Compound; Space group; Case; Functional; Remark; Result; measured
SnPb3C2Ge2; P3m1; -; PET-OMat-S (machine-learned potential); -; bulk modulus 49 GPa; -
Ge3N4; P31c; +2% uniaxial strain along [0001]; DFT (PBE); doubtful; "hole mass (harmonic mean over directions) 1.496 m_e; energy relative to the unstrained cell 3.997 meV/atom"; -
Rb2AuInBr6; Fm-3m; -; DFT (PBE); -; formation energy -1.11 eV per atom; -
SbScSeTe2; -; 2D slab, uniaxial Δa/a0 = +1% at fixed transverse dimensions, with a the shortest lattice vector; RPBE; doubtful: the k-points may have missed a band edge, or a crossing of bands; ionization energy 5.69 eV; -
HfSi7C8; P3m1; -; MACE-MPA-0 (machine-learned potential); without LO-TO splitting; highest zone-center phonon 856 cm⁻¹; -
MoN2V; R-3m, #166; -; DFT (PBE); -; "density of states within about 0.2 eV of the Fermi level 0.818 states/eV per atom; mean Fermi velocity 3.937 10⁵ m/s"; -
Ca2O6PbZr; Fm-3m, #225; using the Sr2PbZrO6 cell parameters; DFT (PBEsol); -; "mean distance to the nearest neighbour 2.241 Å; mean distance from the Ca site to its 12 nearest neighbours 2.953 Å"; -
Hf2MoSi4Ti; Pmmm, #47; -; DFT-LDA; -; density of states within about 0.2 eV of the Fermi level 0.628 states/eV per atom; -
Cd2Sn2C3; R3m; -; DFT (PBE); doubtful: it includes the strain energy of another functional's geometry; formation energy 1.14 eV per atom; -
As2Ga4PSb; Cm, #8; -; PET-MAD-S 1.6+D3(BJ) (machine-learned potential); -; elastic Debye temperature 320.9 K; -
bcc Be; -; -; rVV10; doubtful; density of states within about 0.2 eV of the Fermi level 0.118 states/eV per atom; -
NbO6Pb2Sc; Amm2, #38; under biaxial strain of +2% in the (001) plane; DFT (PBEsol); -; "energy relative to the unstrained cell 7.843 meV/atom; mean in-plane stress, positive in tension 4.720 GPa"; -
Li2TiWO6; R3; -; MACE-MPA-0 (machine-learned potential); -; volume 10.5 Å³ per atom; -
AlO3Y; Pm-3m, #221; using the LaAlO3 cell parameters; DFT (PBE); -; "Poisson's ratio (Hill average) 0.197; longitudinal speed of sound in a polycrystal 7.630 km/s; transverse speed of sound in a polycrystal 4.685 km/s; elastic Debye temperature 690.5 K"; unstrained AlO3Y (perovskite structure, Pnma): longitudinal speed of sound = 8.12 km/s (polycrystal), transverse speed of sound = 4.57 km/s (polycrystal)
rock-salt GaN; Fm-3m, #225; -; DFT-LDA; -; bulk modulus 244 GPa; bulk modulus = 208 GPa (NaCl type, high-pressure phase, equation-of-state fit, high-pressure X-ray diffraction)
PtNi3SiGe3; Pm; -1.6% biaxial strain in the (001) plane; PET-OMat-S (machine-learned potential); -; volume 14.0 Å³ per atom; -
MnGa; Pm-3m; -; DFT (PBE); -; formation energy -0.04 eV per atom; -
Se4TaV; Cmmm, #65; uniaxial strain ∥ [001]: +0.75%; DFT (PBE); -; "density of states within about 0.2 eV of the Fermi level 0.690 states/eV per atom; spin polarisation near the Fermi level 74.76 %; largest spin moment on one atom 1.618 μB; energy relative to the unstrained cell 0.198 meV/atom; uniaxial stress, positive in tension 0.455 GPa"; -
CoCu; P3m1, #156; under biaxial strain of -1.5% in the (0001) plane; WC; -; "density of states within about 0.2 eV of the Fermi level 0.703 states/eV per atom; spin polarisation near the Fermi level -50.70 %; largest spin moment on one atom 1.627 μB"; -
GeNiPtSi; P21, #4; under biaxial strain of +2% in the (100) plane; DFT (PBE); doubtful: it includes the strain energy of another functional's geometry; energy relative to the unstrained cell -2.839 meV/atom; -
rock-salt SeY; Fm-3m, #225; -; DFT-LDA; without LO-TO splitting; highest zone-center phonon 222 cm⁻¹; -
S2Si; P42/nmc, #137; -; B3LYP; -; calculated band gap 3.02 eV; -
MnS; -; 2D slab; DFT-LDA; -; calculated band gap 0.00 eV; -
CuS4Sm2; I4/mmm, #139; -; DFT (PBEsol); -; "density 5.823 g/cm³; mean distance to the nearest neighbour 2.459 Å; lattice constant a 4.384 Å; lattice constant c 14.61 Å; mean distance from the Sm site to its 9 nearest neighbours 3.022 Å"; -
cubic InN; -; under biaxial strain of -3% in the (001) plane; DFT (PBEsol); -; "density 7.090 g/cm³; mean distance to the nearest neighbour 2.142 Å; shortest distance from In to its first shell of neighbours 2.142 Å; longest distance from In to its first shell of neighbours 2.142 Å; strain normal to the (001) plane 3.875 %"; unstrained InN (cubic, F-43m): density = 6.97 g/cm³ (X-ray)
GeNiPdSi; Pmc21, #26; (001) plane strained biaxially by +2%, remaining dimensions unchanged; PET-MAD-S 1.6 (machine-learned potential); -; "energy relative to the unstrained cell 9.888 meV/atom; mean in-plane stress, positive in tension 5.349 GPa"; -
LaO8ScTa2; Cm, #8; -; DFT (PBEsol); -; "shortest distance from Ta to its first shell of neighbours 1.836 Å; longest distance from Ta to its first shell of neighbours 2.151 Å"; -
Cd2TiGeO6; R3; -2% biaxial strain in the (0001) plane; SevenNet-0 (machine-learned potential); -; "energy relative to the unstrained cell 9.461 meV/atom; mean in-plane stress, positive in tension -6.318 GPa"; -
InS; -; sheet, +3% biaxial strain in its plane; PBEsol+D3; -; ionization energy 6.26 eV; -
AuMn2Zn; P4/mmm, #123; -; DFT (PBE); -; "density of states within about 0.4 eV of the Fermi level 0.677 states/eV per atom; largest spin moment on one atom 3.614 μB"; -
Al2GaN4Sc; Pm, #6; +2.25% strain along [010], no Poisson relaxation; DFT (PBEsol); -; "energy relative to the unstrained cell 5.404 meV/atom; uniaxial stress, positive in tension 6.722 GPa"; -
C4HfMo2Ti; C2/m, #12; uniaxial strain ∥ [010]: -3%; r2SCAN meta-GGA; -; volume 10.6 Å³ per atom; -